According to PBEsol, neutral V_Cu in CuBS2 (space group I-42d) has a change in net spin moment caused by a single vacancy of 0.00 μB.
According to r²SCAN+rVV10, the (100) surface of inverse perovskite Sr3GeO (space group Pnma) (remark: about 0.3 eV less on a face of like energy) has an ionization potential (semilocal DFT) of 1.85 eV and a CBM depth below vacuum (semi-local functional) of 1.31 eV.
When MnSiO3 (C2/c) is measured, the bulk modulus is 88 GPa (clinopyroxene HP-C2/c, high-pressure phase). At the r²SCAN+U+rVV10 level, MnSiO3 (space group C2/c) shows a bulk modulus B0 of 83 GPa.
According to G0W0@r²SCAN, with the vacuum from r²SCAN, the (0001) surface of La6TeO12 (space group R-3) has a depth of the G0W0 quasiparticle conduction band edge below the vacuum level of 1.80 eV and an IP (G0W0, most stable surface) of 6.98 eV.
According to r2SCAN, the (021) surface of CaPtZn (space group Cmcm) has a surface energy γ of 1.01 J m-2.
According to r2SCAN, the (01-18) surface of ZrNb3C4 (space group R-3m) has a surface energy γ of 1.60 J m-2.
At the r²SCAN, against HSE06's band edges level, Cu_Al in Ga3AlP4 (space group I-42m) shows a deepest defect energy level (above the VBM or below the CBM, whichever is closer) of 1.07 eV.
At the r²SCAN+rVV10 level, Sr2SnO4 (space group Pbam) shows a formation energy of -2.68 eV atom⁻¹.
According to r2SCAN, ZrZnGa2 (space group P4/mmm) has an αV/3 at room temperature (r2SCAN, full QHA) of 13.6 10⁻⁶/K and a degree of cancellation of the positive thermal expansivity contribution by negative-γ phonon modes at room temperature (r2SCAN meta-GGA) of 0.00 %.
At the r2SCAN level, PbCu2HgTeS3 (space group Cm) shows a volume of 24.2 A^3/atom.
According to r2SCAN, ThW2Si2C (space group P4/mmm) has a G-modulus of 112 GPa and a Young's modulus E of 286 GPa.
At the r²SCAN0 level, Ba8MnZr7O24 (space group Pm-3m) shows a total magnetic moment per atom of 0.00 μ_B/atom.
According to HSE06, spinel Zn2SnO4 has a theoretical band gap of 2.32 eV.
According to r2SCAN, MgTi4N5 (space group R-3m) has a bulk modulus B0 of 261 GPa.
At the r²SCAN+rVV10 level, ScGa7N8 (space group Cm) shows a volume of 11.7 A^3/atom.
At the r2SCAN level, the (101) surface of CuGe2As3 (space group Cc) shows a r2SCAN E_ads(H2O, molecular) of -0.67 eV.
At the r²SCAN+rVV10 level, a neutral K vacancy in K3SbTe3 (space group P213) (K-rich) shows an E_f of 3.32 eV.
At the r2SCAN level, PuPdAl (space group Imma) shows a maximum local moment m_max of 5.03 μB, a spontaneous magnetization of 0.00 T, a Fermi-level spin polarization magnitude of 0.00 % and a min(E_non-FM) − EFM of -17 meV per magnetic atom.
At the the study of a defect (r²SCAN, against HSE06's band edges) level, Zr on Ta's site in Ta9VO25 (space group I-4) shows an impurity formation energy for a Fermi level at the center of the band gap of 0.85 eV.
According to PBEsol, at the ground state's structure, La2Si3O9 (space group P63/m) has an estimated energy of the trivalent cerium 5d state below the bottom of the conduction band of 0.64 eV.
According to GW (G0W0@r²SCAN), GaTiTaO6 (space group P42nm) (start: r²SCAN) has a theoretical band gap of 3.79 eV.
According to HSE06+D3, AlSiTe (space group R-3m) has a theoretical minimum direct band gap of 2.01 eV, a theoretical band gap with SOC of 1.23 eV, a mass density of 3.92 g cm⁻³ and an E_hull (compound itself excluded from the hull) of 8 meV atom⁻¹.
According to r2SCAN, ScZr2Ni2 (space group C2/m) has a mass density of 6.35 g cm⁻³, an E_hull (compound itself excluded from the hull) of 38 meV atom⁻¹, a cohesive energy of 5.30 eV atom⁻¹ and a total density of states (TDOS) at EF of 0.70 per eV per atom.
At the r²SCAN+rVV10 level, the (01-18) surface of Dy4Se3 (space group R-3m) shows a surface energy γ of 0.80 J m-2.